Simulation summary

Pd7SiAl8 [Fd-3m], far pair by HSE06 hybrid DFT (remark: doubtful: it includes the strain energy of another functional's geometry) -> interaction energy of the pair (negative for attraction) 0.609 eV
Mn3FeAl4 [P4/mmm, #123], substitutional Ru impurity at the Fe site (Ru_{Fe}), on 1 of 4 sublattice sites by DFT (PBEsol) -> substitution energy -0.38 eV